crystal  space group  system  theory  theoretical band gap [eV]
Mn3Co3C8  R-3m  -  PBE  0.00
ZnGeTi₂O₆  #146  -3% (0001) biaxial strain, out-of-plane dimension fixed  PBE  1.20